Simulation summary

ScZnInO4 (R3m), +1.5% shear strain between [0001] and [1-100] | PET-OMAD-S (machine-learned potential) | strain energy per atom: 0.458 meV per atom | tangential stress: 0.771 GPa
rhombohedral double perovskite Ba2BiTaO6, +2% uniaxial strain along [1-100], other dimensions held | MACE-MPA-0 (machine-learned potential) (remark: doubtful: the cells may differ in a second way, such as a distortion that only some of them made, so their differences needn't come from the stated change) | strain energy per atom: 3.836 meV per atom | uniaxial stress (+ tensile, − compressive): 3.801 GPa
YTlBr4 (Cmmm), +2.25% uniaxial strain along [001] | LDA | strain energy per atom: 1.402 meV per atom | uniaxial stress (+ tensile, − compressive): 0.597 GPa
Cd2Zn3Se4Te (Imm2), +3% biaxial strain in the (001) plane | Stillinger-Weber (force field) | strain energy per atom: 12.94 meV per atom | average in-plane stress (tensile positive): 2.586 GPa
monoclinic Rb2MoO4, +2.25% uniaxial strain along [100], other dimensions held | PET-OMAD-S (machine-learned potential) | strain energy per atom: 1.359 meV per atom | uniaxial stress (+ tensile, − compressive): 0.915 GPa
MnNi3F8 (P2/m), -2.4% biaxial strain in the (001) plane | PET-OMat-S (machine-learned potential) | strain energy per atom: 4.966 meV per atom | average in-plane stress (tensile positive): -2.667 GPa
Ge7Sn (P3m1), +2% biaxial strain in the (0001) plane | PET-OMAD-S (machine-learned potential) | strain energy per atom: 7.507 meV per atom | average in-plane stress (tensile positive): 2.373 GPa
PtNiS2 (Pmmm), -1.5% biaxial strain in the (001) plane | SevenNet-l3i5 (machine-learned potential) | strain energy per atom: 2.989 meV per atom | average in-plane stress (tensile positive): -1.828 GPa